DFT results

compound	space group	functional	remark	highest Γ-point phonon frequency [1/cm]
trigonal In4 N3 Sb1	P3m1, No. 156	DFT (r2SCAN)	without LO-TO splitting	606